Simulation summary

HfO2 in Pca21, N on O's site next to Y on Hf's site, in its lowest form at each charge
functional: HSE06
remark: not checked against measurements
minimum principal component of the elastic dipole tensor for q = 0 (positive = expansive): 5.1 eV
median of the three elastic dipole tensor eigenvalues for the defect with charge 0 (positive when the crystal tends to expand): 16.9 eV
largest principal value of the elastic dipole tensor in charge state 0 (positive for lattice expansion): 22.9 eV